DFT results

DFT (PBEsol) predicts that Zn4Mg2Se5Te (space group Cm) has an energy of formation of -0.8 eV per atom.

DFT (PBEsol) gives La3Ru2Al3 (space group C2/m) an elastic Debye temperature of 263.3 K.

r2SCAN meta-GGA gives PbCaC2O6 (space group R-3) a density of 4.524 g/cm³, a mean distance to the nearest neighbour of 1.525 Å, a lattice constant a of 5.164 Å, a lattice constant c of 17.51 Å and a mean distance from the Pb site to its 6 nearest neighbours of 2.585 Å.

rev-vdW-DF2 predicts that Ir3AgNi (space group Cm) (remark: doubtful: it includes the strain energy of another functional's geometry) has an energy of formation of 0.2 eV per atom.